* Mo₃S₄Se₂, sheet, -1% equibiaxial in-plane strain: DFT-LDA (remark: without LO-TO splitting) maximum zone-center phonon frequency (no LO-TO splitting) 462 cm⁻¹